First-principles data

CaZn2Sn (Fm-3m) / DFT (PBEsol) / electronic DOS in a window of about ±0.2 eV centered on the Fermi energy: 0.261 states/eV per atom / Hill shear modulus: 10.39 GPa / Young's modulus (Voigt–Reuss–Hill average): 29.12 GPa / direction-averaged Drude plasma frequency: 6.091 eV / direction-averaged ρλ: 13.84 10⁻¹⁶ Ω m² / ν_H: 0.402
CdPt2In (Pmm2) / WC / electronic DOS in a window of about ±0.2 eV centered on the Fermi energy: 0.278 states/eV per atom / avg. Fermi velocity v_F: 10.82 10⁵ m/s